According to DFT-PBEsol, Mg2Zr2PdPtIn2 (P-4m2) has an atomic volume of 18.8 Å3/atom. According to DFT-PBEsol, SbGa3S4Te2 (Cm) has an atomic volume of 26.9 Å3/atom. According to DFT (LDA), FePb2C6P6 (P-3) has an atomic volume of 20.3 Å3/atom. According to DFT-PBEsol, CoPtNi2Si4 (I4mm) (I4mm order with 20% unlike pairs) (remark: doubtful: it relaxed to a cell whose proportions differ from the given one's by over 8%) has an atomic volume of 11.9 Å3/atom.